DFT results

| formula | space group | functional | volume [Å³/atom] |
|---|---|---|---|
| Ti$_{4}$Mo$_{3}$Rh | Pmmm, #47 | DFT (r2SCAN) | 15.4 |
| La$_{2}$MnPd$_{3}$P$_{4}$ | P-4m2, #115 | DFT (r2SCAN) | 18.1 |